Calculated properties

Crystal	Space group	Theory	Remark	Lowest optical phonon at the zone centre (negative if imaginary) [cm⁻¹]
tetragonal iron thiogallate	P-42m	PBEsol	not the ground state	96.13